DFT results

LDA gives Au$_2$Y (I4/mmm) (remark: without LO-TO splitting) a maximum zone-center phonon frequency (no LO-TO splitting) of 178 cm^-1.
PBE gives Cu3Au-type Pt$_3$Sn (-1% (001) biaxial strain) a density of electronic states g(E) within roughly 0.2 eV on either side of the Fermi level of 0.287 states/eV per atom and an average Fermi velocity of 3.215 10⁵ m/s.
PBE predicts that rock-salt rubidium bromide (Fm$\bar{3}$m) has a CBM effective mass of 0.39 m0.
PBE+D3 predicts that antiperovskite Ca$_3$NSb (uniaxially strained by +2.4% along [001]) has a strain energy of 4.886 meV/atom and a σ (uniaxial, tension positive) of 2.805 GPa.
PBEsol predicts that rutile SnO2 (P42/mnm) (started as rutile) has a bulk modulus of 192 GPa. When it is measured, the bulk modulus is 212.31 GPa (rutile, 298 K, adiabatic, Hill average from single-crystal constants, ultrasonic pulse).
GW (G₀W₀@LDA) predicts that GaN$_2$Y (P$\bar{4}$m2) (at 2.5 gigapascals) has a calculated minimum direct energy gap of 2.708 eV.
PBEsol gives niobium hemicarbide (P$\bar{3}$m1) a density of electronic states g(E) within roughly 0.2 eV on either side of the Fermi level of 0.480 states/eV per atom, a direction-averaged ω$_p$ of 3.191 eV, a Drude plasma frequency for light polarized in the basal plane of 3.165 eV, a free-carrier plasma energy in the c direction of 3.242 eV, a direction-averaged ρλ of 19.42 10⁻¹⁶ Ω m² and a basal-plane ρλ of 19.36 10⁻¹⁶ Ω m².
PBE gives C$_4$Hf$_3$Nb (Pm$\bar{3}$m) a bulk modulus of 256 GPa.